{"compound": "elementary step Si₂H₆* + F* → SiH₃SiH₂* + HF* on C49-phase TiSi₂(021) with Si termination (axis order a < c < b)", "method": "harmonic transition-state theory on rev-vdW-DF2", "remark": "this method missed its lab check on barriers; a lower path, on which other bonds change too, may exist", "log10 of the forward rate constant in s⁻¹ (200 °C, per site at unit coverages)": -1.0, "log10 of the forward rate constant in s⁻¹ (300 °C, per site at unit coverages)": 1.5, "log10 of the forward rate constant in s⁻¹ (400 °C, per site at unit coverages)": 3.2, "log10 of the backward rate constant in s⁻¹ (300 °C, per site at unit coverages)": 4.4}
{"compound": "dissociation step *CCO → *CO + *C on the (211) facet of Ir", "method": "harmonic transition-state theory on rev-vdW-DF2", "remark": "this method missed its lab check on barriers", "log10 of the forward rate constant in s⁻¹ (200 °C)": 9.6, "log10 of the forward rate constant in s⁻¹ (300 °C)": 10.2, "log10 of the forward rate constant in s⁻¹ (400 °C)": 10.7, "log10 of the backward rate constant in s⁻¹ (300 °C, per site at unit coverages)": 0.4}
{"compound": "CH₃NCH₂* + O* → CH₃NCH* + OH* on Mo(110)", "method": "harmonic transition-state theory on rev-vdW-DF2", "remark": "this method missed its lab check on barriers; a lower path, on which other bonds change too, may exist", "log10 of the forward rate constant in s⁻¹ (200 °C, per site at unit coverages)": -2.3, "log10 of the forward rate constant in s⁻¹ (300 °C, per site at unit coverages)": 0.4, "log10 of the forward rate constant in s⁻¹ (400 °C, per site at unit coverages)": 2.3, "log10 of the backward rate constant in s⁻¹ (300 °C, per site at unit coverages)": 4.3}
{"compound": "elementary step CH₃C(O)NCH₂* + * → CH₃C(O)NCH* + H* on Ru(0001)", "method": "harmonic transition-state theory on RPBE//rev-vdW-DF2", "log10 of the forward rate constant in s⁻¹ (200 °C)": 8.6, "log10 of the forward rate constant in s⁻¹ (300 °C)": 9.4, "log10 of the forward rate constant in s⁻¹ (400 °C)": 10.0, "log10 of the backward rate constant in s⁻¹ (300 °C, per site at unit coverages)": 8.6, "log10 of the reaction probability per collision from the gas (300 °C)": 0.0}
{"compound": "elementary step CH₃CH* + * → CH₂CH* + H* on W(110)", "method": "harmonic transition-state theory on optB88-vdW//rev-vdW-DF2", "remark": "the same calculation in rev-vdW-DF2 missed its lab check on barriers", "log10 of the forward rate constant in s⁻¹ (200 °C)": 11.7, "log10 of the forward rate constant in s⁻¹ (300 °C)": 11.9, "log10 of the forward rate constant in s⁻¹ (400 °C)": 12.1, "log10 of the backward rate constant in s⁻¹ (300 °C, per site at unit coverages)": 4.5}
{"compound": "surface reaction Ir(cyclo[CCHCHCHCH])(CO)₂(ads) → Ir(CO)₂(ads) + cyclo[CCHCHCHCH](ads) on IrAl(110) with Al/Ir termination", "method": "harmonic transition-state theory on rev-vdW-DF2", "remark": "this method missed its lab check on barriers", "log10 of the forward rate constant in s⁻¹ (200 °C)": 2.8, "log10 of the forward rate constant in s⁻¹ (300 °C)": 4.6, "log10 of the forward rate constant in s⁻¹ (400 °C)": 5.9, "log10 of the backward rate constant in s⁻¹ (300 °C, per site at unit coverages)": 8.5}
{"compound": "CH₂CN* + O* → CHCN* + OH* on Cu(111)", "method": "harmonic transition-state theory on optB88-vdW//rev-vdW-DF2", "remark": "the same calculation in rev-vdW-DF2 missed its lab check on barriers", "log10 of the forward rate constant in s⁻¹ (200 °C, per site at unit coverages)": 4.5, "log10 of the forward rate constant in s⁻¹ (300 °C, per site at unit coverages)": 5.9, "log10 of the forward rate constant in s⁻¹ (400 °C, per site at unit coverages)": 6.9, "log10 of the backward rate constant in s⁻¹ (300 °C, per site at unit coverages)": 6.9}
{"compound": "CH₃C(C)NCHC* + O* → CH₂C(C)NCHC* + OH* on Ni(111)", "method": "harmonic transition-state theory on r2SCAN+rVV10//rev-vdW-DF2", "remark": "the same calculation in rev-vdW-DF2 missed its lab check on barriers", "log10 of the forward rate constant in s⁻¹ (200 °C, per site at unit coverages)": 0.7, "log10 of the forward rate constant in s⁻¹ (300 °C, per site at unit coverages)": 2.6, "log10 of the forward rate constant in s⁻¹ (400 °C, per site at unit coverages)": 4.0, "log10 of the backward rate constant in s⁻¹ (300 °C, per site at unit coverages)": 8.2}
{"compound": "elementary step C₂H₅* + * → C₂H₄* + H* on Rh(111)", "method": "harmonic transition-state theory on optB88-vdW//rev-vdW-DF2", "remark": "the same calculation in rev-vdW-DF2 missed its lab check on barriers", "log10 of the forward rate constant in s⁻¹ (200 °C)": 8.4, "log10 of the forward rate constant in s⁻¹ (300 °C)": 9.1, "log10 of the forward rate constant in s⁻¹ (400 °C)": 9.6, "log10 of the backward rate constant in s⁻¹ (300 °C, per site at unit coverages)": 6.2}
{"compound": "reaction Co(acac)2* → Co(acac)* + acac* on Al/Co-terminated CoAl(110) precovered with 5.0 CH3 per nm²", "system": "1.6 nm² cell, acac: acetylacetonate", "method": "harmonic transition-state theory on optB88-vdW//rev-vdW-DF2", "remark": "the same calculation in rev-vdW-DF2 missed its lab check on clean surfaces' barriers; the layer rearranges into a higher form than its reference, and a lower one may exist; getting through the layer probably has a higher barrier; only an estimate, as no saddle converged; may be too fast, as any rise to the separated fragments isn't counted", "log10 of the forward rate constant in s⁻¹ (200 °C)": 9.8, "log10 of the forward rate constant in s⁻¹ (300 °C)": 10.2, "log10 of the forward rate constant in s⁻¹ (400 °C)": 10.5, "log10 of the reaction probability per collision from the gas (300 °C, if the layer doesn't block it)": 0.0}
{"compound": "decomposition of adsorbed Ta(NH₃)Br₃ to adsorbed Ta(NH₃)Br₂ and adsorbed Br on the nitrogen-terminated (10-11) face of ε-TaN", "method": "harmonic transition-state theory on RPBE//rev-vdW-DF2", "log10 of the forward rate constant in s⁻¹ (200 °C)": 12.1, "log10 of the forward rate constant in s⁻¹ (300 °C)": 12.3, "log10 of the forward rate constant in s⁻¹ (400 °C)": 12.4, "log10 of the backward rate constant in s⁻¹ (300 °C, per site at unit coverages)": 6.3}
{"compound": "SiIN(C(CH₃)(NCH₃))(CH₃)* → SiN(C(CH₃)(NCH₃))(CH₃)* + I* on the Ru/Si-terminated (110) surface of CsCl-type RuSi", "method": "harmonic transition-state theory on rev-vdW-DF2", "remark": "this method missed its lab check on barriers; the surface itself rearranges", "log10 of the forward rate constant in s⁻¹ (200 °C)": 8.3, "log10 of the forward rate constant in s⁻¹ (300 °C)": 9.0, "log10 of the forward rate constant in s⁻¹ (400 °C)": 9.5, "log10 of the backward rate constant in s⁻¹ (300 °C, per site at unit coverages)": 9.7}